First-principles data

With r2SCAN+U, we obtain for MgMoF6 [R-3] a shear modulus of 25.6 GPa, a Young's modulus of 55.2 GPa, a Poisson ratio of 0.08, a density of 3.67 g/cm³, a hydrostatic bulk modulus of 16.7 GPa and a universal anisotropy index of 4.2.
Calculations on Ta<sub>2</sub>MoMn [Fm-3m] with r2SCAN meta-GGA yield a colour CIELAB (L*) of 78, a colour CIELAB (a*) of 0.00, a colour CIELAB (b*) of -5 and a colour CIELAB (C*) of 5.
Calculations on Y<sub>3</sub>Pd<sub>4</sub>Sn [Pm] with r2SCAN meta-GGA yield a nearest neighbours (Y–Pd) of 2.80 Å, a nearest neighbours (Pd–Sn) of 2.81 Å and a nearest neighbours (Pd–Pd) of 2.85 Å.
With r2SCAN+U, we obtain for NiSi(BO3)2 [R-3] a magnetisation of 0.29 T.
With r2SCAN meta-GGA, we obtain for Ca<sub>5</sub>Zn<sub>2</sub>Ga [I4/mcm] a mean Bader charge (Ca) of 1.26 e, a mean Bader charge (Zn) of -1.64 e and a mean Bader charge (Ga) of -2.99 e.
Calculations on Sc6Rh7Ga16 [Fm-3m] with r2SCAN meta-GGA yield a reflectance (450 nm) of 44 %, a reflectance (550 nm) of 52 %, a reflectance (633 nm) of 50 % and a reflectance (650 nm) of 50 %.
With r2SCAN meta-GGA, we obtain for Li<sub>5</sub>CoH<sub>8</sub> [Cmmm] a calculated band gap of 2.76 eV.
With r2SCAN meta-GGA, we obtain for ScHfSn<sub>4</sub> [Amm2] (remark: metallic, and in good metals electrons carry most of the heat) a bulk over shear modulus of 1.69, a longitudinal sound speed of 4.13 km/s, a transverse sound speed of 2.38 km/s, a mean sound speed of 2.64 km/s, a Debye temperature of 276 K and a minimum lattice thermal conductivity of 0.61 W/(m K).
Calculations on Y<sub>6</sub>AlTe<sub>3</sub>Se<sub>2</sub> [C2/m] with r2SCAN+rVV10 yield a resistivity times mean free path along worst axis of 45.4 ×10⁻¹⁶ Ω m².
Calculations on YPd<sub>5</sub>Al [P4/mmm] with r2SCAN meta-GGA yield an electrons per atom (filled shells, Y 4d) of 2.0, a band centre from the Fermi level (filled shells, Y 4d) of -2.62 eV, an electrons per atom (filled shells, Pd 4d) of 9.4, a band centre from the Fermi level (filled shells, Pd 4d) of -2.61 eV, an electrons per atom (filled shells, Al 3p) of 2.0 and a band centre from the Fermi level (filled shells, Al 3p) of -2.98 eV.
With r2SCAN meta-GGA, we obtain for BaSrGa<sub>2</sub> [P4/mmm] a permittivity at 633 nm (ε1) of -5.8 and a permittivity at 633 nm (ε2) of 15.
With r2SCAN meta-GGA, we obtain for Zr<sub>2</sub>Au<sub>3</sub>Zn<sub>5</sub> [Cmc2<sub>1</sub>] an electrons per atom (filled shells, Zr 4d) of 3.4, a band centre from the Fermi level (filled shells, Zr 4d) of -1.99 eV, an electrons per atom (filled shells, Au 5d) of 9.7, a band centre from the Fermi level (filled shells, Au 5d) of -5.23 eV, an electrons per atom (filled shells, Zn 3d) of 10 and a band centre from the Fermi level (filled shells, Zn 3d) of -7.45 eV.
With r2SCAN+rVV10, we obtain for Hg<sub>4</sub>Te<sub>3</sub>Se [Pmn2<sub>1</sub>] a mean Bader basin volume (Hg) of 29.2 Å³, a mean Bader basin volume (Te) of 39.2 Å³ and a mean Bader basin volume (Se) of 31.4 Å³.
With r2SCAN shifted to the HSE06 gap, we obtain for davanite (K<sub>2</sub>TiSi<sub>6</sub>O<sub>15</sub>) a refractive index at 589 nm (at 8° from a) of 1.62, a refractive index at 589 nm (at 43° from b) of 1.63 and a refractive index at 589 nm (at 28° from c) of 1.65.
Calculations on Rh<sub>2</sub>NiGe [Fmmm] with r2SCAN meta-GGA yield a magnetisation of 0.29 T and a spin polarisation at Fermi level of -9 %. As measured, Rh2NiGe (phase not stated) has a saturation moment per atom of 0.142 μB (5 K).
Calculations on Nb<sub>5</sub>RuIr<sub>4</sub> [P4/mmm] with r2SCAN meta-GGA yield a plasma frequency of 6.69 eV, a rms Fermi velocity of 5.66 ×10⁵ m/s, a resistivity times mean free path of 6.73 ×10⁻¹⁶ Ω m², a lowest plasma frequency of 5.41 eV, a highest plasma frequency of 7.24 eV and a resistivity times mean free path along best axis of 5.71 ×10⁻¹⁶ Ω m².
Calculations on MnAlO<sub>4</sub> [I4<sub>1</sub>md] with r2SCAN+U yield a states at the Fermi level of 0.32 per eV per atom.
With r2SCAN meta-GGA, we obtain for Ni<sub>2</sub>PtSn [P4/mmm] a reflectance (450 nm) of 52 %, a reflectance (550 nm) of 66 %, a reflectance (633 nm) of 68 % and a reflectance (650 nm) of 68 %.
Calculations on La2GaGe2 [C2/m] with r2SCAN meta-GGA yield an absorption of a small sphere in water (400 to 700 nm) of 13 μm²/μm³ and an absorption of a small sphere in water (700 to 1350 nm) of 5.2 μm²/μm³.
With r2SCAN meta-GGA, we obtain for La<sub>2</sub>Pd<sub>6</sub>As [C2/m] an interband ε2 (0.5 eV) of 60, an interband ε2 (0.75 eV) of 32, an interband ε2 (1 eV) of 25, an interband ε2 (1.25 eV) of 23, an interband ε2 (1.5 eV) of 21 and an interband ε2 (2 eV) of 16.
With r2SCAN+rVV10, we obtain for Pa6CCl15 [I4mm] an electron effective mass of 21.00 m_e.
Calculations on sodium orthotitanate (Na<sub>4</sub>TiO<sub>4</sub>) [P-1] with r2SCAN meta-GGA yield an electrons per atom (filled shells, Ti 3d) of 2.2, a band centre from the valence band top (filled shells, Ti 3d) of -1.77 eV, an electrons per atom (filled shells, O 2p) of 5.1 and a band centre from the valence band top (filled shells, O 2p) of -1.08 eV.
Calculations on Cs2KAlSb2 [Ibam] with r2SCAN+rVV10 yield a mean Bader charge (Cs) of 0.69 e, a mean Bader charge (K) of 0.71 e, a mean Bader charge (Al) of 1.55 e and a mean Bader charge (Sb) of -1.83 e.
With r2SCAN meta-GGA, we obtain for Cu6ZnSi [P-6m2] a states at the Fermi level of 0.29 per eV per atom.
Calculations on YNiRh2Ga4 [R-3m] with r2SCAN meta-GGA yield an absorption of a small sphere in water (400 to 700 nm) of 21 μm²/μm³ and an absorption of a small sphere in water (700 to 1350 nm) of 6.1 μm²/μm³.
With r2SCAN meta-GGA, we obtain for SrPdCuSb2 [P4/nmm] a colour CIELAB (L*) of 69, a colour CIELAB (a*) of 17, a colour CIELAB (b*) of 8 and a colour CIELAB (C*) of 19.
Calculations on Ta<sub>2</sub>Ru<sub>3</sub>Rh<sub>3</sub> [Pmmm] with r2SCAN meta-GGA yield an absorption of a small sphere in water (400 to 700 nm) of 7.5 μm²/μm³ and an absorption of a small sphere in water (700 to 1350 nm) of 4.3 μm²/μm³.
With r2SCAN+rVV10, we obtain for C18H12N6NiS4 [P-1] a mean Bader basin volume (Ni) of 14.1 Å³, a mean Bader basin volume (C) of 10.5 Å³, a mean Bader basin volume (N) of 19.2 Å³, a mean Bader basin volume (H) of 5.2 Å³ and a mean Bader basin volume (S) of 26.7 Å³.
Calculations on potassium yttrium polyphosphate (KYP<sub>4</sub>O<sub>12</sub>) [C2/c] with r2SCAN meta-GGA yield an elastic constant (C44) of 32.5 GPa, an elastic constant (C55) of 31.7 GPa, an elastic constant (C66) of 27.2 GPa, an elastic constant (C15) of -2.0 GPa, an elastic constant (C25) of 4.4 GPa and an elastic constant (C35) of -2.1 GPa.
Calculations on C<sub>16</sub>H<sub>24</sub>CdN<sub>8</sub>O<sub>8</sub> [P-1] with r2SCAN+rVV10 yield an electrons per atom (filled shells, N 2p) of 3.7, a band centre from the valence band top (filled shells, N 2p) of -5.52 eV, an electrons per atom (filled shells, H 1s) of 0.5 and a band centre from the valence band top (filled shells, H 1s) of -7.18 eV.
With r2SCAN+U, we obtain for UGa2NaI8 [P2/m] a quadrupole coupling size (Ga) of 13.3 MHz and a highest NQR line (Ga) of 6.80 MHz.
Calculations on Rh<sub>3</sub>CuAl<sub>2</sub> [P4/mmm] with r2SCAN meta-GGA yield a nearest neighbours (Rh–Al) of 2.52 Å and a nearest neighbours (Rh–Cu) of 2.59 Å.